First-principles data

At the DD-RSH-CAM level, O vacancy in BaGa2Si2O8 in C2/c (site 8f at 0.25 0.12 0.0) (remark: further charges may be stable) shows a (0/2+) defect level above the top of the valence band of 5.01 eV and a (0/2+) defect level below the bottom of the conduction band of 3.59 eV.